{"compound": "monoclinic SnCl2", "space_group": "P21/m, #11", "method": "r²SCAN", "mean electronic relative permittivity": 3.896, "long-wavelength refractive index (mean over directions)": 1.974}
{"compound": "tetragonal Ba2ScAsS5O", "space_group": "I4mm, #107", "method": "rVV10", "density of states within about 0.4 eV of the Fermi level [states/eV per atom]": 0.491}
{"compound": "tetragonal BaLuIn2", "space_group": "P4/mmm, #123", "method": "HSE06", "bulk modulus [GPa]": 39}
{"compound": "orthorhombic HgCdSSe", "space_group": "Pmm2, #25", "method": "LDA", "volume [Å³/atom]": 25.8}
{"compound": "tetragonal Zr2Ru", "space_group": "I4/mmm, #139", "method": "GGA-PBEsol", "volume [Å³/atom]": 18.5}
{"compound": "cubic Nb6IrRh", "space_group": "Pm-3, #200", "method": "r²SCAN", "volume [Å³/atom]": 17.0}
{"compound": "trigonal Na4Se3S", "space_group": "P3m1, #156", "method": "PBE0", "lowest optical phonon at the zone centre (negative if imaginary) [cm⁻¹]": 44.52}
{"compound": "beta-Ga2O3", "space_group": "C2/m, #12", "system": "(010)-plane biaxial strain: +1.5%", "method": "vdW-DF-cx", "energy relative to the unstrained cell [meV/atom]": 4.880, "mean in-plane stress, positive in tension [GPa]": 4.726}
{"compound": "orthorhombic Mo4SiCN2", "space_group": "Pmm2, #25", "method": "HISS", "volume [Å³/atom]": 11.0}
{"compound": "La2Ni3Ga", "space_group": "P-6m2", "method": "r²SCAN", "phonon-limited resistivity at 300 K [μΩ cm]": 54.7}
{"compound": "Fr2MoOBr5", "space_group": "I4mm", "method": "TPSS", "remark": "doubtful: it includes the strain energy of another functional's geometry", "energy of formation [eV/atom]": -1.42}
{"compound": "cubic PtSi", "space_group": "Pm-3m, #221", "method": "GW (G0W0 from PBE)", "density of states within about 0.2 eV of the Fermi level [states/eV per atom]": 0.319, "mean Fermi velocity [10⁵ m/s]": 10.20}